[r2SCAN+rVV10 shifted to the HSE06 gap] monoclinic NpAc2Rb2S6 (C2/m, No. 12): refractive index at 589 nm (perpendicular to the ab plane) = 1.99, refractive index at 589 nm (along a) = 2.16, refractive index at 589 nm (along b) = 2.16
[r²SCAN] tetragonal AlScY2N (P4/mmm, No. 123): electrons per atom (filled shells, Y 4d) = 2.0, band centre from the Fermi level (filled shells, Y 4d) = -2.37 eV, electrons per atom (filled shells, Sc 3d) = 1.6, band centre from the Fermi level (filled shells, Sc 3d) = -2.12 eV, electrons per atom (filled shells, Al 3p) = 2.6, band centre from the Fermi level (filled shells, Al 3p) = -1.79 eV